With PET-OMAD-S (machine-learned potential), we obtain for GaBN₂ in R3m, No. 160 a K0 of 242 GPa. With GGA-PBEsol, we obtain for As₃Sb in Pm, No. 6 a shortest As–X distance (X in the first shell) of 2.514 Å and a longest center-to-vertex distance in the As coordination polyhedron of 3.262 Å. With GGA-PBE, we obtain for a sheet of GeSb₂SeTe₃ a cell parameter a of 4.194 Å, a nearest-neighbor distance averaged over all atoms of 2.931 Å and a height difference Δz between the highest and lowest atoms of 11.04 Å. With revPBE, we obtain for a sheet of WSSe (remark: doubtful) a valence band maximum below the vacuum level of 4.97 eV. Calculations on ScGa₂Al₃N₆ in P3m1, No. 156 with GGA-PBE yield a Debye characteristic temperature from elastic data of 673.3 K. Calculations on CdGe2SnO5 in P3m1 (on the lattice of ZnGe2SnO5) with optB88-vdW yield a theoretical bandgap energy of 0.00 eV. With GGA-PBE, we obtain for GaAl in Pm3̄m, No. 221 a density of states within about 0.2 eV of the Fermi energy of 0.431 states/eV per atom. With CHGNet 0.3.0 (machine-learned potential), we obtain for ZrTiO₄ (zirconium titanate) in I4̄m2, No. 119 (uniaxially strained by -3% along [001]) a V/N of 13.1 A^3/atom. With GGA-PBEsol, we obtain for Ga2AlAs2Sb in P3m1 (+0.5% uniaxial strain along [11-20]) a strain energy of 0.131 meV/atom and a uniaxial tensile stress (negative in compression) of 0.405 GPa. Calculations on RbCoVO₄ in Pna2₁, No. 33 with PBE+U yield a net magnetic moment μ of 0.00 μ_B/atom. With MS2, we obtain for ZrCuHg2 in F-43m (+3% biaxial strain in the (001) plane) a density of states within about 0.2 eV of the Fermi energy of 0.404 states/eV per atom and a ⟨vF⟩ of 5.593 10⁵ m/s. With DFT-LDA, we obtain for TiRu₃O₈ in C2/m, No. 12 a V/N of 10.1 A^3/atom.